Computed values

According to r2SCAN, the V_{F}^{×} defect in CsHgAlF6 (P312) (27-atom simulation cell) has a net magnetic moment of the simulation cell (spin only) of 1 μ_B and a largest local magnetic moment (spin contribution) of 0.293 μ_B.
At the optB88-vdW level, Ge substituting for Mo in alpha-MoO3 (Pnma) (12.5% Ge) shows a net magnetic moment of the simulation cell (spin only) of 2 μ_B and a largest local magnetic moment (spin contribution) of 0.911 μ_B.
At the PBEsol level, the Ba_{Rb} defect in CsCl-type RbH (1 in every 16 substituted) (remark: doubtful: the moment doesn't fit the electron count, so bands are partly filled on this k-mesh) shows a net magnetic moment of the simulation cell (spin only) of 0.778 μ_B and a largest local magnetic moment (spin contribution) of 0.035 μ_B.
According to TM, Cu2As2ClF9 (P1) (small pair separation) (remark: not the ground state; doubtful: the moment doesn't fit the electron count, so bands are partly filled on this k-mesh) has a net magnetic moment of the simulation cell (spin only) of 2.951 μ_B and a largest local magnetic moment (spin contribution) of 0.753 μ_B.
According to r2SCAN, the V_{Ba}^{×} defect in BaInTaO5 (C2/c) (32-atom simulation cell) has a net magnetic moment of the simulation cell (spin only) of 2 μ_B and a largest local magnetic moment (spin contribution) of 0.495 μ_B.
According to HSE06, Sn substituting for Bi in Cs2Rb2HgBi2 (R-3m) (1 in 8) has a net magnetic moment of the simulation cell (spin only) of 1 μ_B and a largest local magnetic moment (spin contribution) of 0.269 μ_B.
According to GAM, Cu substituting for Ni in NiTa2O6 (P42/mnm) (1 in 4) (remark: doubtful: the moment doesn't fit the electron count, so bands are partly filled on this k-mesh) has a net magnetic moment of the simulation cell (spin only) of 6.041 μ_B and a largest local magnetic moment (spin contribution) of 1.563 μ_B.
According to r2SCAN, the Se_{Cl} defect in CsYSnCl6 (P312) (5.56% Se doping) has a net magnetic moment of the simulation cell (spin only) of 1 μ_B and a largest local magnetic moment (spin contribution) of 0.257 μ_B.
According to TASK, the U_{Th} defect in ThFeH6 (R-3m) (1 in every 4 substituted) has a net magnetic moment of the simulation cell (spin only) of 2 μ_B and a largest local magnetic moment (spin contribution) of 2.107 μ_B.
At the LDA level, the V_{F}^{×} defect (site 1 of 2) in PbGe2F6 (C2/m) (36-atom simulation cell) shows a net magnetic moment of the simulation cell (spin only) of 1 μ_B and a largest local magnetic moment (spin contribution) of 0.116 μ_B.
At the LDA level, the Re_{Si} defect (site 2 of 3) in open-framework Si (Si24) (1 in every 36 substituted) (remark: doubtful) shows a net magnetic moment of the simulation cell (spin only) of 0.004 μ_B and a largest local magnetic moment (spin contribution) of 0.001 μ_B.
At the r²SCAN+rVV10 level, a neutral S vacancy (site 2 of 5) in W3MoS5Te3 (Pm) (24-atom cell) (remark: doubtful) shows a net magnetic moment of the simulation cell (spin only) of 0.225 μ_B and a largest local magnetic moment (spin contribution) of 0.125 μ_B.
At the r2SCAN level, the V_{Sn}^{×} defect in Ba3MnSn2O9 (P-3m1) (30-atom simulation cell) shows a net magnetic moment of the simulation cell (spin only) of 5.924 μ_B and a largest local magnetic moment (spin contribution) of 2.625 μ_B.
According to PBEsol, the Cl_{O} defect (site 7 of 7) in CaMnP2O7 (P-1) (1 in every 28 substituted) has a net magnetic moment of the simulation cell (spin only) of 19 μ_B and a largest local magnetic moment (spin contribution) of 4.312 μ_B.
According to r2SCAN, the Se_{Cl} defect in CsAgBr2Cl (I4/mmm) (1 in every 6 substituted) has a net magnetic moment of the simulation cell (spin only) of 0.905 μ_B.
At the r²SCAN+D3(BJ) level, the Ga_{Zn} defect (site 1 of 2) in Sn3ZnO4 (Amm2) (1 in every 4 substituted) shows a net magnetic moment of the simulation cell (spin only) of 1 μ_B and a largest local magnetic moment (spin contribution) of 0.162 μ_B.
According to PBEsol, the K_{Ca} defect in CaO (1 in every 16 substituted) (remark: doubtful: the moment doesn't fit the electron count, so bands are partly filled on this k-mesh) has a net magnetic moment of the simulation cell (spin only) of 0.779 μ_B and a largest local magnetic moment (spin contribution) of 0.091 μ_B.
At the r²SCAN+rVV10 level, the Co_{Cu} defect in chalcopyrite CuInTe2 (1 in every 8 substituted) (remark: doubtful: the moment doesn't fit the electron count, so bands are partly filled on this k-mesh) shows a net magnetic moment of the simulation cell (spin only) of 2.234 μ_B and a largest local magnetic moment (spin contribution) of 1.992 μ_B.
At the PBEsol level, a neutral P vacancy (site 1 of 2) in Al3N2P (Cm) (36-atom cell) shows a net magnetic moment of the simulation cell (spin only) of 1 μ_B and a largest local magnetic moment (spin contribution) of 0.065 μ_B.
At the WC level, the Fe_{Si} defect in SrTiSi2O7 (Cmcm) (1 in every 8 substituted) shows a net magnetic moment of the simulation cell (spin only) of 4 μ_B and a largest local magnetic moment (spin contribution) of 3.018 μ_B.
At the r²SCAN+rVV10 level, Ni substituting for Cu in CuWO3F2 (P21/m) (1 in 4) shows a net magnetic moment of the simulation cell (spin only) of 5 μ_B and a largest local magnetic moment (spin contribution) of 1.732 μ_B.
According to r²SCAN+D4, the V_{N}^{×} defect (site 1 of 3) in Ga6N5P (R3) (24-atom simulation cell) has a net magnetic moment of the simulation cell (spin only) of 1 μ_B and a largest local magnetic moment (spin contribution) of 0.088 μ_B.
At the LDA level, Au substituting for Cd (site 1 of 4) in Cd4Zn2S5Se (P3m1) (1 in 12) (remark: doubtful: the moment doesn't fit the electron count, so bands are partly filled on this k-mesh) shows a net magnetic moment of the simulation cell (spin only) of 0.556 μ_B and a largest local magnetic moment (spin contribution) of 0.110 μ_B.
At the LDA level, the Cl_{Os}^{×} defect in OsTlCl6 (R-3m) (32-atom simulation cell) shows a net magnetic moment of the simulation cell (spin only) of 3.001 μ_B and a largest local magnetic moment (spin contribution) of 1.709 μ_B.